crystal & symmetry & theory & remark & energy of mixing from AgTe3 and AgSe3 in the Im-3m structure [meV/atom] \\
\hline
AgTe2Se & I4/mmm & DFT-LDA & doubtful: it includes the strain energy of another functional's geometry & -25.66 \\